PBEsol+U+V (U and V by linear response) predicts that CuFeRh2O5 [P-6m2] (element: Fe) has a largest moment of an atom by PBEsol+U+V of 3.64 μB.

PBEsol+U+V (U and V by linear response) gives MnFeO3 [P-1] (element: Fe) a largest moment of an atom by PBEsol+U+V of 3.84 μB.